First-principles data

PBEsol gives Rh2Ga2Ge (P-3m1) a K0 of 158 GPa.

r2SCAN predicts that tetragonal ordered Mg0.5Zn0.5SiP2 (I-4) has a G_VRH of 46.78 GPa, a Hill Young's modulus EH of 118.7 GPa, a C11 of 132.2 GPa, a C12 of 59.22 GPa, a C13 of 67.13 GPa and a C33 of 120.2 GPa.

HSE06 predicts that the (100) surface plane of tetragonal AlBN2 (P-4m2) (9.8 Å film) has a calculated VBM–CBM gap of 3.52 eV.

r2SCAN+D3(BJ) predicts that a two-dimensional crystal of monoclinic GaCl (gallium(I) chloride) (C2/m) (4 layers) has an effective mass of electrons of 0.50 mₑ.

r2SCAN predicts that the neutral fluorine vacancy in cubic AgTeF6 (Fm-3m) (32-atom cell) has an average outward displacement of the defect's nearest neighbors of -0.352 angstrom and a maximum host-atom displacement of 0.450 angstrom.

PET-OMat-S (machine-learned potential) predicts that a neutral Ga-on-Bi antisite in BiGaO3 (Cm) (30-atom cell, from the pure elements) has a formation energy of 0.13 eV.

HISS predicts that the (010) surface plane of orthorhombic FeGeOS (P212121) (3.6 Å film) (remark: doubtful: this k-mesh is coarse for a metal) has a conduction band minimum below the vacuum level of 4.00 eV.

r2SCAN+SOC gives the (110) surface plane of cubic MgPd2Sb (Fm-3m) (11.4 Å film) a mean density of states in a window of roughly ±0.2 eV centred on EF of 0.362 states/eV per atom.

HSE06 gives Sn substituting for Al (site 3 of 4) in Al4NP3 (Cm) (1 in 16) a ΔE_sub of 2.51 eV.

PBEsol gives the (11-20) surface plane of rhombohedral RbCaCl3 (rubidium calcium trichloride) (R3c) (7.5 Å film) a calculated minimum direct band gap of 4.982 eV.

PBEsol predicts that Rh2Ga5 (C2/c) has a mean density of states in a window of roughly ±0.4 eV centred on EF of 0.237 states/eV per atom, a G_VRH of 57.60 GPa, a Hill Young's modulus EH of 148.7 GPa, a Hill-averaged Poisson ratio of 0.290, an aggregate compressional wave velocity VP of 4.812 km/s and a polycrystalline transverse sound velocity of 2.615 km/s.

r2SCAN+D4 gives arsenic at the tellurium position (site 1 of 2) in trigonal ordered Cd0.25Zn0.75S0.5Te0.5 (P3m1) (1 in 8) (remark: doubtful: the moment doesn't fit the electron count, so bands are partly filled on this k-mesh) a net spin magnetisation per cell of 0.556 Bohr magnetons and a maximum site-projected spin moment of 0.092 Bohr magnetons.

MACE-MPA-0 (machine-learned potential) predicts that the neutral bromine vacancy in a sheet of BiSeBr (bismuth selenide bromide) (36-atom cell, from the pure elements) has a formation energy of 1.85 eV.

r2SCAN predicts that hexagonal CrPd3Cu3 (P63/m) (remark: not the ground state) has a K0 of 157 GPa.

r2SCAN-L predicts that monoclinic In7As5Sb2 (C2/m) has a mean density of states in a window of roughly ±0.4 eV centred on EF of 0.512 states/eV per atom.

HSE06 gives antimony at the phosphorus position in a sheet of YPSe4 (1 in 6) a conduction band minimum below the vacuum level of 4.38 eV.

HSE06 gives a neutral hafnium antisite on the cobalt site in orthorhombic Co2HfCSi (Cmcm) (30-atom cell) a mean density of states in a window of roughly ±0.4 eV centred on EF of 0.417 states/eV per atom.

HSE06 gives sulfur at the oxygen position (site 2 of 3) in monoclinic BiAlB2O6 (C2) (1 in 24) (remark: doubtful: the cell isn't fully relaxed) a calculated largest Eg near the Fermi energy of 4.875 eV and a calculated E_gap (HOMO-LUMO) of 4.875 eV.

MEAM (force field) gives the (101) surface plane of tetragonal Mn8Co (I4/mmm) (6.2 Å film) a surface formation energy of 1.60 J/m^2.

PBEsol predicts that orthorhombic TaCo6Al5 (Cmmm) (remark: without LO-TO splitting) has a highest phonon wavenumber at q = 0 (without LO–TO splitting) of 391 1/cm.

r2SCAN predicts that orthorhombic CaIrRu (Imma) has a ΘD (elastic) of 269.8 K.

BLYP predicts that a neutral oxygen interstitial in tetragonal ordered BaIn0.5Ga3.5 (P-4m2) (30-atom cell) has a mean density of states in a window of roughly ±0.4 eV centred on EF of 0.275 states/eV per atom.

PET-OMAD-S (machine-learned potential) predicts that tetragonal Ti3Ag (P4/nmm) has an E_form of 0.00 eV/atom.

HSE06 predicts that hexagonal Mg3Y3Ir2Au (P-62m) has a calculated VBM–CBM gap of 0.00 eV.